When Cs4ZnCl6 (space group Im-3m) is calculated with PET-MAD-S 1.6 (machine-learned potential), the polycrystalline shear modulus in the Voigt-Reuss-Hill approximation is 9.84 GPa, the Young's modulus E in the Hill approximation is 23.65 GPa, the c11 is 22.51 GPa, the c12 is 8.52 GPa and the c44 is 12.37 GPa.